DFT results

Within N12, the neutral Va$_{\mathrm{Ni}}$ defect in VMnIrNi (space group Pmmm, no. 47) (32-atom cell, from the pure elements) (remark: doubtful: it includes the strain energy of another functional's geometry) is found to have an E$_{form}$ of 2.9 eV.